First-principles data

CdIn<sub>2</sub>GeN<sub>4</sub> in I-42m, tetragonal
functional: HSE06 with spin-orbit coupling
relative weight of the Rashba component in the HSE06 conduction-band-edge spin texture: 0.00 %
HSE06 VBM valley splitting: 0.000 meV
HSE06+SOC band gap indirectness (E<sub>dir</sub> − E<sub>g</sub>): 0.00 eV

Cu<sub>2</sub>HgSnSe<sub>2</sub>S<sub>2</sub> in C2, monoclinic
functional: HSE06 with spin-orbit coupling
relative weight of the Rashba component in the HSE06 conduction-band-edge spin texture: 96 %
proportion of Rashba-type spin texture at the VB edge calculated with HSE06: 34 %